[transition-state theory on RPBE with r2SCAN+rVV10's prefactor] lone ruthenium adatom on a pseudomorphic Mo monolayer film on Ta(110) (remark: not checked against measurements; the added element's arrangement is assumed; the prefactor is assumed, and may be tenfold off): single-path rate of place exchange between adatom and surface atom at 25 °C = 6.6e-07 s⁻¹, single-path rate of place exchange between adatom and surface atom at 100 °C = 0.0036 s⁻¹, single-path rate of place exchange between adatom and surface atom at 250 °C = 65 s⁻¹, single-path rate of place exchange between adatom and surface atom at 400 °C = 15000 s⁻¹
[DFT (r2SCAN)] AlN [P63mc], ordered alloy with Ge on 1 of 8 Al sites, wurtzite structure, neutral Al7GeN8 cell of symmetry P3m1, in tension along [0001], other stresses relaxed (remark: not checked against measurements; run without spin, though a magnetic state lies lower at the highest stress; earlier instabilities weren't tested): ideal tensile strength σ_ideal at the first Cauchy stress maximum = 31.1 GPa, ε_eng at peak tensile stress = 13.8 %, relative change in ideal tensile strength (ITS) compared with the undoped material = -27.2 %